[EAM (force field)] (100) WCo3 surface (Pmmn), 4.0 Å film: surface energy σ = 1.88 J/m2